{"compound": "GaPS2Se2", "space_group": "P1, no. 1", "method": "MN12-SX", "computed E_gap [eV]": 2.99}
{"compound": "AgCN", "space_group": "P6mm", "method": "PBEsol+D3(BJ)", "computed E_gap [eV]": 0.75}